Simulation summary

Q: What does r2SCAN give for a neutral Si vacancy defect (VSi) in Mg2IrSi2 (space group P4/mbm) (vs. pure elements, 40 atoms/cell)?
A: The formation enthalpy is 2.69 eV.

Q: What does HSE06 give for a neutral Sr vacancy in SrAu3Ag2 (space group P6/mmm) (36-atom cell, from the pure elements) (remark: doubtful: it includes the strain energy of another functional's geometry)?
A: The formation enthalpy is 2.33 eV.

Q: What does HSE06 give for a neutral H interstitial in Al3As2Sb (space group Pm) (48-atom cell, from the pure elements) (remark: doubtful: it includes the strain energy of another functional's geometry)?
A: The formation enthalpy is 1.92 eV.

Q: What does PET-OMat-S (machine-learned potential) give for a neutral Al antisite on the Ga site (AlGa) (site 1 of 4) in Ga4Al3As7 (space group Imm2) (vs. pure elements, 28 atoms/cell)?
A: The formation enthalpy is -0.30 eV.

Task: estimate the SCAN result for a neutral Zn antisite on the Mg site (ZnMg) in MgCd2ZnS4 (space group R3m) (vs. pure elements, 32 atoms/cell) (remark: doubtful: it includes the strain energy of another functional's geometry).
Answer: formation enthalpy 1.54 eV

Q: What does HSE06 give for a neutral Ni vacancy defect (VNi) in NiCu2 (space group P-3m1) (Cu-rich limit, 27-atom supercell) (remark: doubtful: it includes the strain energy of another functional's geometry)?
A: The formation enthalpy is -0.91 eV.

Task: estimate the rev-vdW-DF2 result for a neutral S vacancy in MgSc4C2S (space group P-6m2) (32-atom cell, from the pure elements) (remark: doubtful: it includes the strain energy of another functional's geometry).
Answer: formation enthalpy 4.64 eV

Q: What does MACE-MPA-0 (machine-learned potential) give for a neutral Au antisite on the Y site (AuY) in Y3AuAl3Si2 (space group P31m) (vs. pure elements, 54 atoms/cell)?
A: The formation enthalpy is 2.07 eV.

Q: What does GAM give for a neutral Te vacancy defect (VTe) (site 2 of 2) in Cd5STe4 (space group I-4m2) (vs. pure elements, 30 atoms/cell) (remark: doubtful: it includes the strain energy of another functional's geometry)?
A: The formation enthalpy is 1.58 eV.

Q: What does SOGGA give for a neutral interstitial Ar atom (Ar_i) in Sr2Rh5Zn5 (space group Pmmm) (vs. pure elements, 24 atoms/cell) (remark: doubtful: it includes the strain energy of another functional's geometry)?
A: The formation enthalpy is 3.92 eV.

Q: What does MACE-MPA-0 (machine-learned potential) give for a neutral W vacancy defect (VW) (site 2 of 2) in W2Ir5Pt (space group Amm2) (vs. pure elements, 32 atoms/cell)?
A: The formation enthalpy is 2.64 eV.

Q: What does PBEsol give for a neutral Sc self-interstitial (Sc_i) in Sc5In2Al (space group I4/mmm) (vs. pure elements, 32 atoms/cell)?
A: The formation enthalpy is 2.01 eV.

Task: estimate the LDA result for a neutral Au vacancy defect (VAu) (site 1 of 2) in Ca8PdAu5 (space group I-4) (vs. pure elements, 28 atoms/cell) (remark: doubtful: it includes the strain energy of another functional's geometry).
Answer: formation enthalpy 1.49 eV

Task: estimate the PBEsol result for a neutral Ba self-interstitial (Ba_i) in BaSr15 (space group P4/mmm) (Sr-rich limit, 32-atom supercell).
Answer: formation enthalpy 1.75 eV

Task: estimate the r2SCAN result for a neutral Rh antisite on the Mo site (RhMo) in MgMoRh2 (space group P4/mmm) (vs. pure elements, 32 atoms/cell).
Answer: formation enthalpy 0.02 eV

Task: estimate the r2SCAN+D3(BJ)-ATM result for a neutral Cd vacancy defect (VCd) (site 2 of 3) in Cd3Ga2GeO8 (space group Cm) (vs. pure elements, 28 atoms/cell) (remark: doubtful: it includes the strain energy of another functional's geometry).
Answer: formation enthalpy 4.27 eV